Calculated properties

Task: estimate the r²SCAN+rVV10 result for orthorhombic Ga5AsN6(010) surface (#36).
Answer: ionization potential 5.66 eV

Q: What does DFT (r2SCAN) give for KBaIn2Nb4O12 (R-3m)?
A: The density is 6.07 g/cm³, the energy above competing phases is 116 meV/atom, the cohesive energy is 5.95 eV/atom and the states at Fermi level is 0.17 per eV per atom.

Q: What does hybrid DFT (HSE06) give for rhombohedral MgIn2SnO6 (#146)?
A: The theoretical band gap is 3.49 eV.

Task: estimate the r²SCAN+rVV10 result for ScMgAl2 (P3m1).
Answer: bulk modulus 76 GPa